First-principles data

MoWC (P3̄m1, No. 164), neutral antisite Mo on the W sublattice, simulation box of 24 atoms; DFT-LDA; mean density of states in a window of roughly ±0.4 eV centred on EF 0.506 states/eV per atom
Al₇Ni₅Pt₂ (P2/m, No. 10); r²SCAN+SOC; mean density of states in a window of roughly ±0.4 eV centred on EF 0.389 states/eV per atom